First-principles data

We ran r²SCAN on hexagonal ScHfPt₄Ga₂ (P6̄m2) and found that its occupation n_4s per Ga atom is 1.2, its centroid of the occupied Ga 4s PDOS (E_F = 0) is -7.20 eV, its occupation n_4p per Ga atom is 2.4 and its centroid of the occupied Ga 4p PDOS (E_F = 0) is -3.78 eV.
We ran r²SCAN on Ca2ScIr7P3 (Cm) and found that its V/N is 16.1 Å³/atom.
When Ca2AlO4 (I4/mmm) is calculated with r²SCAN, the ΔE_f is -2.96 eV/atom.
We ran r²SCAN on rhombohedral CaMg₂Al₉ (R3̄m) and found that its Al–Al nearest-neighbor distance is 2.69 Å, its shortest Mg–Al bond length is 3.14 Å and its shortest Ca–Al bond length is 3.16 Å.
We ran r²SCAN on tetragonal Hf₄Fe₅Al (P4/mmm) and found that its net magnetization is 0.25 μB per atom.
When Hg3(AsO4)Cl (P213) is calculated with r²SCAN, the theoretical bandgap is 2.61 eV.
When tetragonal La₂Ni₃IrSb₄ (P4̄m2) is calculated with r²SCAN, the La 5d projected DOS at the Fermi level (states/eV per La atom) is 0.43, the La 4f projected DOS at the Fermi level (states/eV per La atom) is 0.085, the Ni 3d projected DOS at the Fermi level (states/eV per Ni atom) is 0.49, the Ir 5d projected DOS at the Fermi level (states/eV per Ir atom) is 1.07, the Sb 5s projected DOS at the Fermi level (states/eV per Sb atom) is 0.037 and the Sb 5p projected DOS at the Fermi level (states/eV per Sb atom) is 0.26.
When Sc6C2NS3 (C2/m) is calculated with r²SCAN, the occupation n_3d per Sc atom is 1.6, the centroid of the occupied Sc 3d PDOS (E_F = 0) is -3.37 eV, the occupation n_2p per C atom is 3.5, the centroid of the occupied C 2p PDOS (E_F = 0) is -2.40 eV, the occupation n_2p per N atom is 4.3 and the centroid of the occupied N 2p PDOS (E_F = 0) is -3.79 eV.
We ran r²SCAN on tetragonal Ni₆GeAs (P4/mmm) and found that its plasma frequency is 3.04 eV, its rms band velocity at the Fermi level is 2.65 ×10⁵ m/s, its λ × ρ_0 is 15.8 ×10⁻¹⁶ Ω m², its ω_p,min is 2.73 eV, its max. plasma freq. is 3.18 eV and its figure of merit ρλ along the optimal transport axis is 14.2 ×10⁻¹⁶ Ω m².
When monoclinic K₂TlLaF₈ (P2/m) is calculated with r²SCAN, the conduction-band effective mass is 1.20 mₑ.
We ran r²SCAN on Sr8Zn2In (C2/m) and found that its magnetisation μ_0M is 0.021 T and its spin polarization at the Fermi level is -57 %.
We ran r²SCAN on Pd5Ag2Zn (I4/mmm) and found that its optical absorption per unit volume of a small spherical particle in water between 400 and 700 nm is 21 μm²/μm³ and its optical absorption per unit volume of a small spherical particle in water between 700 and 1350 nm is 4.3 μm²/μm³.